According to PBEsol ΔSCF on r²SCAN+rVV10 geometries, a surface Mo atom (bonded to H and 10 Mo, and to S of the adsorbate; 0.1 Å above the adsorbate-free surface's top heavy atom) beside reacted MeSH (split into CH3S (on Mo) and H (on Mo)) on clean (110) surface of molybdenum (adsorbed at a surface density of 0.89 × 10¹⁴ per cm²) (remark: its lab check passed, but had no case like this; other products may be lower) has a core-level Mo 3d5/2 binding energy (from the Fermi level, calibrated to one measured line) of 227.80 eV and a core-level Mo 3d5/2 binding-energy shift (relative to the substrate's own line) of -0.10 eV.